DFT results

According to PBE0-D3(BJ)//ωB97X-D3(BJ), the gas-phase dissociative electron attachment e⁻ + ReO2F3 → ReO2F2 + F⁻ (remark: not checked against measurements) has a thermochemical threshold energy at 0 K of 0.83 eV.